{"formula": "NbSn3S8", "case": "Ta substituting for Nb in a sheet, 1 in 4", "xc": "r2SCAN", "work function Φ [eV]": 5.74}
{"formula": "Sr₃Ir₂Ga₄", "sg": "C2/m, #12", "case": "(010) surface, 8.9 Å film", "xc": "vdW-DF", "work function Φ [eV]": 2.82}
{"formula": "PtPd", "sg": "P6̄m2, #187", "case": "(112̄0) surface, 4.1 Å film", "xc": "LDA", "work function Φ [eV]": 5.24}
{"formula": "Ba₄Ag₂N", "case": "slab cut parallel to the (010) plane, about 12 Å thick (on the ordered crystal's own axes), with Pb for the outermost Ba", "xc": "HISS", "work function Φ [eV]": 2.99}
{"formula": "FePt2Ni8", "sg": "C2/m", "case": "(100) surface, 18.5 Å film", "xc": "PBEsol", "work function Φ [eV]": 5.02}
{"formula": "WIr₂Al", "sg": "P4/mmm, #123", "case": "(110) surface, 8.0 Å film", "xc": "HSE12s+SOC", "work function Φ [eV]": 4.87}
{"formula": "Ca₃IrIn₃Ge₂", "sg": "P6̄2m, #189", "case": "(101̄0) surface, 12.6 Å film", "xc": "HSE06", "work function Φ [eV]": 3.16}
{"formula": "BaLaBi", "sg": "I4/mmm, #139", "case": "(100) surface, 7.4 Å film", "xc": "r2SCAN", "work function Φ [eV]": 2.54}
{"formula": "HfTiSi", "sg": "P4/nmm, #129", "case": "(001) surface, 14.5 Å film", "xc": "r2SCAN+SOC", "work function Φ [eV]": 3.35}
{"formula": "Au₃Sn₄", "case": "slab cut parallel to the (100) plane, about 8 Å thick (on the ordered crystal's own axes)", "xc": "HSE06", "work function Φ [eV]": 4.36}
{"formula": "La₂AlSi", "sg": "P2₁/m, #11", "case": "(110) surface, 10.0 Å film", "xc": "HISS", "work function Φ [eV]": 2.73}
{"formula": "Ti₂Co₂Cu", "sg": "P4/mbm, #127", "case": "(100) surface, 6.7 Å film", "xc": "r2SCAN+rVV10", "work function Φ [eV]": 3.80}
{"formula": "VPd5Au2", "sg": "I4/mmm", "case": "(100) surface, 9.8 Å film", "xc": "HSE06", "remark": "doubtful", "work function Φ [eV]": 4.92}
{"formula": "MnPdTe₄", "sg": "C2/m, #12", "case": "(010) surface, 6.0 Å film", "xc": "PBEsol", "work function Φ [eV]": 4.71}
{"formula": "PdSeI₂", "sg": "P1̄, #2", "case": "(010) surface, 6.3 Å film", "xc": "r2SCAN", "remark": "doubtful", "work function Φ [eV]": 5.60}
{"formula": "Pt₄Au₅", "sg": "I4/mmm, #139", "case": "(110) surface, 6.0 Å film", "xc": "HSE06", "work function Φ [eV]": 5.64}
{"formula": "CaCu2Al2", "sg": "I4/mmm", "case": "(100) surface, 8.3 Å film", "xc": "LDA", "work function Φ [eV]": 3.61}
{"formula": "CaIr₂GaSi", "case": "slab cut parallel to the (100) plane, about 8 Å thick (on the ordered crystal's own axes), with Eu for the outermost Ca", "xc": "HSE06", "work function Φ [eV]": 4.09}
{"formula": "Ti₂CoGa₃", "sg": "P6₃/mmc, #194", "case": "(101̄0) surface, 13.0 Å film", "xc": "PBEsol", "work function Φ [eV]": 3.98}
{"formula": "NiPo", "sg": "P6₃/mmc, #194", "case": "(101̄0) surface, 7.2 Å film", "xc": "HSE12s", "work function Φ [eV]": 4.33}
{"formula": "Ir5CoAl4", "sg": "P4/mmm", "case": "(110) surface, 6.3 Å film", "xc": "r2SCAN", "work function Φ [eV]": 5.01}
{"formula": "Co2PdSi2", "sg": "P4/mbm", "case": "(100) surface, 9.9 Å film", "xc": "vdW-DF-C09", "work function Φ [eV]": 4.78}
{"formula": "LaZn₂GaAl", "sg": "Imm2, #44", "case": "(100) surface, 10.5 Å film", "xc": "HSE06", "work function Φ [eV]": 3.86}
{"formula": "VRh₈", "sg": "I4/mmm, #139", "case": "(110) surface, 11.3 Å film", "xc": "MS1", "work function Φ [eV]": 4.78}